{"formula": "Rb3Pt2O6", "sg": "R-3", "xc": "r2SCAN", "magnetic moment [μB per atom]": 0.1}